Simulation summary

DFT-LDA gives Sr3PbTi2O9 (space group P-3m1) an average volume per atom of 12.4 Å³/atom.
r2SCAN meta-GGA gives trigonal ordered Sn0.375Ge0.625 (space group P3m1, #156) (at 0.5 GPa) an average volume per atom of 27.1 Å³/atom.
MACE-MPA-0 (machine-learned potential) predicts that rhombohedral GaInPAs (space group R3m, #160) (+0.75% biaxial strain in the (0001) plane) has an average volume per atom of 25.5 Å³/atom.
DFT (PBE) predicts that tetragonal NiCoSi4 (space group P4/mmm, #123) (+0.5% biaxial strain in the (001) plane) has an average volume per atom of 13.1 Å³/atom.